DFT results

triclinic TeAt (space group P1̄, triclinic) by r²SCAN+D3(BJ) -> V/N 48.2 Å³ per atom
tetragonal RuW₂Ta₃ (space group P4/mmm, tetragonal) by SOGGA -> V/N 16.1 Å³ per atom
BaMgCuAs2 (space group I-4m2) by OFR2 -> V/N 22.3 Å³ per atom
rhombohedral AlFe₄VSi₂ (space group R3̄m, rhombohedral), -0.75% biaxial strain in the (10-10) plane by r2SCAN -> V/N 10.6 Å³ per atom